According to scalar-relativistic ωB97M-V, an isolated Xe⁰–Re⁰ atom pair (lowest-energy state found, with respect to the isolated atoms) (remark: not checked against measurements; lacks spin-orbit coupling, which matters here) has an E_int at R = 1.2 Å of 142.8 eV, an E_int at R = 1.3 Å of 96.39 eV, an E_int at R = 1.4 Å of 65.17 eV, an E_int at R = 1.5 Å of 44.05 eV, an E_int at R = 1.6 Å of 29.99 eV and an E_int at R = 1.8 Å of 14.21 eV. According to scalar-relativistic CCSD(T), an isolated pair of neutral Li and Lu atoms (lowest electronic state found, relative to the separate atoms) (remark: not checked against measurements) has an E_int at R = 1.5 Å of 4.900 eV, an E_int at R = 1.6 Å of 3.517 eV, an E_int at R = 1.8 Å of 1.813 eV, an E_int at R = 2 Å of 0.842 eV, an E_int at R = 2.2 Å of 0.283 eV and an E_int at R = 2.4 Å of 0.004 eV. According to scalar-relativistic ωB97M-V, an isolated Ag⁰–W⁰ atom pair (lowest-energy state found, with respect to the isolated atoms) (remark: not checked against measurements; lacks spin-orbit coupling, which matters here) has an E_int at R = 1.8 Å of 6.626 eV, an E_int at R = 2 Å of 1.862 eV, an E_int at R = 2.2 Å of -0.332 eV and an E_int at R = 2.4 Å of -1.257 eV. At the scalar-relativistic r2SCAN level, an isolated Sb⁰–Ta⁰ atom pair (lowest-energy state found, with respect to the isolated atoms) (remark: not checked against measurements) shows an E_int at R = 0.4 Å of 8181.2 eV, an E_int at R = 0.45 Å of 5636.8 eV, an E_int at R = 0.5 Å of 4005.8 eV, an E_int at R = 0.6 Å of 2177.7 eV, an E_int at R = 0.7 Å of 1245.1 eV and an E_int at R = 0.8 Å of 732.3 eV. At the scalar-relativistic ωB97M-V level, an isolated He⁰–Be⁰ atom pair (lowest-energy state found, with respect to the isolated atoms) (remark: not checked against measurements) shows an E_int at R = 0.05 Å of 1801.3 eV, an E_int at R = 0.07 Å of 1173.2 eV, an E_int at R = 0.1 Å of 724.0 eV, an E_int at R = 0.125 Å of 527.4 eV, an E_int at R = 0.15 Å of 403.5 eV and an E_int at R = 0.2 Å of 260.1 eV. According to scalar-relativistic LDA, an isolated H⁰–Te⁰ atom pair (lowest-energy state found, with respect to the isolated atoms) (remark: not checked against measurements) has an E_int at R = 1.2 Å of 0.292 eV, an E_int at R = 1.3 Å of -1.546 eV and an E_int at R = 1.4 Å of -2.629 eV. At the scalar-relativistic MP2 level, an isolated Be⁰–Pb⁰ atom pair (lowest-energy state found, with respect to the isolated atoms) (remark: not checked against measurements; lacks spin-orbit coupling, which matters here) shows an E_int at R = 0.8 Å of 126.5 eV, an E_int at R = 0.9 Å of 80.45 eV, an E_int at R = 1 Å of 52.57 eV, an E_int at R = 1.1 Å of 35.04 eV, an E_int at R = 1.2 Å of 23.71 eV and an E_int at R = 1.3 Å of 16.17 eV. According to scalar-relativistic CCSD(T), an isolated pair of neutral Cu and Mo atoms (lowest electronic state found, relative to the separate atoms) (remark: not checked against measurements) has an E_int at R = 0.7 Å of 559.3 eV, an E_int at R = 0.8 Å of 320.1 eV, an E_int at R = 0.9 Å of 192.1 eV, an E_int at R = 1.4 Å of 18.97 eV, an E_int at R = 1.8 Å of 2.022 eV and an E_int at R = 2 Å of -0.228 eV. At the scalar-relativistic ωB97M-V level, an isolated Te⁰–Ta⁰ atom pair (lowest-energy state found, with respect to the isolated atoms) (remark: not checked against measurements) shows an E_int at R = 0.9 Å of 460.2 eV and an E_int at R = 1 Å of 294.4 eV. At the scalar-relativistic PBE0 level, an isolated Te⁰–Re⁰ atom pair (lowest-energy state found, with respect to the isolated atoms) (remark: not checked against measurements; lacks spin-orbit coupling, which matters here) shows an E_int at R = 1.1 Å of 198.9 eV, an E_int at R = 1.2 Å of 130.1 eV, an E_int at R = 1.3 Å of 85.83 eV, an E_int at R = 1.4 Å of 56.48 eV, an E_int at R = 1.5 Å of 36.52 eV and an E_int at R = 1.6 Å of 22.73 eV. At the scalar-relativistic CCSD(T) level, an isolated Ne⁰–Se⁰ atom pair (lowest-energy state found, with respect to the isolated atoms) (remark: not checked against measurements) shows an E_int at R = 1.6 Å of 4.476 eV, an E_int at R = 1.8 Å of 2.631 eV, an E_int at R = 2 Å of 1.692 eV, an E_int at R = 2.2 Å of 0.855 eV, an E_int at R = 2.4 Å of 0.423 eV and an E_int at R = 2.6 Å of 0.204 eV. At the scalar-relativistic ωB97M-V level, an isolated As⁰–Sb⁰ atom pair (lowest-energy state found, with respect to the isolated atoms) (remark: not checked against measurements) shows an E_int at R = 2.2 Å of -2.898 eV. At the scalar-relativistic r2SCAN level, an isolated P⁰–Sr⁰ atom pair (lowest-energy state found, with respect to the isolated atoms) (remark: not checked against measurements) shows an E_int at R = 1.8 Å of 3.758 eV, an E_int at R = 2 Å of 0.640 eV, an E_int at R = 2.2 Å of -0.779 eV and an E_int at R = 2.4 Å of -1.350 eV. At the scalar-relativistic CCSD(T) level, an isolated pair of neutral Cl and Zr atoms (lowest electronic state found, relative to the separate atoms) (remark: not checked against measurements) shows an E_int at R = 0.35 Å of 3411.4 eV, an E_int at R = 0.4 Å of 2446.5 eV, an E_int at R = 0.45 Å of 1740.7 eV, an E_int at R = 0.5 Å of 1267.8 eV, an E_int at R = 0.6 Å of 730.2 eV and an E_int at R = 0.7 Å of 456.4 eV. At the scalar-relativistic Hartree-Fock level, an isolated Mn⁰–Te⁰ atom pair (lowest-energy state found, with respect to the isolated atoms) (remark: not checked against measurements) shows an E_int at R = 0.3 Å of 8226.4 eV, an E_int at R = 0.35 Å of 5561.3 eV, an E_int at R = 0.4 Å of 3904.5 eV, an E_int at R = 0.45 Å of 2828.5 eV, an E_int at R = 0.5 Å of 2058.2 eV and an E_int at R = 0.6 Å of 1109.6 eV. According to scalar-relativistic LDA, an isolated Ru⁰–Cs⁰ atom pair (lowest-energy state found, with respect to the isolated atoms) (remark: not checked against measurements) has an E_int at R = 0.35 Å of 8968.4 eV, an E_int at R = 0.4 Å of 6194.9 eV, an E_int at R = 0.45 Å of 4474.7 eV, an E_int at R = 0.5 Å of 3318.8 eV, an E_int at R = 0.6 Å of 1883.3 eV and an E_int at R = 0.7 Å of 1086.6 eV.